First-principles data

r²SCAN run on BaPr2FeS5 (I4/mcm) finished: electron density-of-states effective mass = 6.1 m₀, CB effective density of states at 300 K = 3.8e+20 cm⁻³, energy of the next same-spin conduction band above the lowest conduction band = 0.01 eV, m_h* = 3.7 m₀, m*_DOS,h = 4.9 m₀, effective density of states at the valence band edge at 300 K = 2.8e+20 cm⁻³
r²SCAN+rVV10 run on C13H17NO3S3 (P-1) finished: electron density-of-states effective mass = 6.2 m₀, CB effective density of states at 300 K = 3.9e+20 cm⁻³, gap to the next-higher conduction band = 0.00 eV, m*_DOS,h = 17 m₀, effective density of states at the valence band edge at 300 K = 1.8e+21 cm⁻³, energy offset between the first and second valence bands = 0.13 eV
r²SCAN+rVV10 run on Cs₃La₂TbSe₆ (C2/m) finished: electron density-of-states effective mass = 1.3 m₀, CB effective density of states at 300 K = 3.6e+19 cm⁻³, gap to the next-higher conduction band = 0.31 eV, m_h* = 1.0 m₀, m*_DOS,h = 2.0 m₀, effective density of states at the valence band edge at 300 K = 6.9e+19 cm⁻³
r²SCAN+U run on CrP₂O₆ (C2/c) finished: electron density-of-states effective mass = 2.2 m₀, CB effective density of states at 300 K = 8.2e+19 cm⁻³, energy of the next same-spin conduction band above the lowest conduction band = 0.45 eV, separation between the spin-up and spin-down conduction band minima = 0.11 eV, m_h* = 29 m₀, m*_DOS,h = 8.5 m₀
r²SCAN+rVV10 run on Rb₂OsCl₄F₂ (I4/mmm) finished: electron density-of-states effective mass = 20 m₀, CB effective density of states at 300 K = 2.2e+21 cm⁻³, energy of the next same-spin conduction band above the lowest conduction band = 0.00 eV, m_h* = 2.3 m₀, m*_DOS,h = 3.5 m₀, effective density of states at the valence band edge at 300 K = 1.7e+20 cm⁻³
r²SCAN run on RbSrPO₄ (Pnma) finished: electron density-of-states effective mass = 0.45 m₀, CB effective density of states at 300 K = 7.6e+18 cm⁻³, gap to the next-higher conduction band = 1.06 eV, m_h* = 4.2 m₀, m*_DOS,h = 3.9 m₀, effective density of states at the valence band edge at 300 K = 2e+20 cm⁻³
r²SCAN run on NaCd2AlS4 (I-42m) finished: electron density-of-states effective mass = 0.24 m₀, CB effective density of states at 300 K = 2.9e+18 cm⁻³, gap to the next-higher conduction band = 1.52 eV, m_h* = 1.1 m₀, m*_DOS,h = 1.6 m₀, effective density of states at the valence band edge at 300 K = 5.2e+19 cm⁻³
r²SCAN+rVV10 run on Rb₂KNaI₄ (P2/m) finished: electron density-of-states effective mass = 0.33 m₀, CB effective density of states at 300 K = 4.7e+18 cm⁻³, gap to the next-higher conduction band = 0.77 eV, m_h* = 2.5 m₀, m*_DOS,h = 4.2 m₀, effective density of states at the valence band edge at 300 K = 2.1e+20 cm⁻³
r²SCAN run on Ca₆CrN₅ (P6₃/mcm) finished: electron density-of-states effective mass = 6.2 m₀, CB effective density of states at 300 K = 3.9e+20 cm⁻³, energy of the next same-spin conduction band above the lowest conduction band = 0.00 eV, m_h* = 32 m₀, m*_DOS,h = 12 m₀, effective density of states at the valence band edge at 300 K = 1e+21 cm⁻³
r²SCAN+rVV10 run on BaAg2(CO3)2 (P-3) finished: electron density-of-states effective mass = 0.68 m₀, CB effective density of states at 300 K = 1.4e+19 cm⁻³, gap to the next-higher conduction band = 2.15 eV, m_h* = 5.1 m₀, m*_DOS,h = 14 m₀, effective density of states at the valence band edge at 300 K = 1.3e+21 cm⁻³
r²SCAN run on Ca₃Sc₂NpN₆ (C2/m) finished: electron density-of-states effective mass = 3.0 m₀, CB effective density of states at 300 K = 1.3e+20 cm⁻³, energy of the next same-spin conduction band above the lowest conduction band = 0.08 eV, separation between the spin-up and spin-down conduction band minima = 0.04 eV, m*_DOS,h = 22 m₀, effective density of states at the valence band edge at 300 K = 2.6e+21 cm⁻³
r²SCAN+rVV10 run on CsPb2NpCl8 (P-1) finished: electron density-of-states effective mass = 0.75 m₀, CB effective density of states at 300 K = 1.6e+19 cm⁻³, energy of the next same-spin conduction band above the lowest conduction band = 0.15 eV, separation between the spin-up and spin-down conduction band minima = 0.03 eV, m_h* = 15 m₀, m*_DOS,h = 11 m₀